DFT results

| Formula | Symmetry | Method | Remark | Formation energy referenced to the P-62m phases of TiPdIn and TiPtIn [meV atom⁻¹] |
|---|---|---|---|---|
| Ti3PdPt2In3 | P-6 | AM05 | doubtful: it includes the strain energy of another functional's geometry | 14.36 |